- α-Cu3V2O8 in P-1: r2SCAN+U highest magnetic moment on any atom 0.72 Bohr magnetons, spontaneous magnetization 0.00 T, min(E_non-FM) − EFM -5.1 meV per magnetic atom
- Mn2ZrF8·6H2O in C2/c: r2SCAN+U+rVV10 highest magnetic moment on any atom 4.25 Bohr magnetons, spontaneous magnetization 0.00 T, min(E_non-FM) − EFM -2 meV per magnetic atom
- Fe1 Mn2 O6 Ta1 in Pc: r2SCAN meta-GGA (remark: the magnetic order is undecided) highest magnetic moment on any atom 4.10 Bohr magnetons, spontaneous magnetization 0.00 T, min(E_non-FM) − EFM -85.9 meV per magnetic atom
- Sc2Mn3Fe in Cmcm: r2SCAN meta-GGA (remark: the magnetic order is undecided) highest magnetic moment on any atom 3.37 Bohr magnetons, spontaneous magnetization 0.42 T, abs((N_↑ − N_↓)/(N_↑ + N_↓)) at EF 1 %, min(E_non-FM) − EFM -130 meV per magnetic atom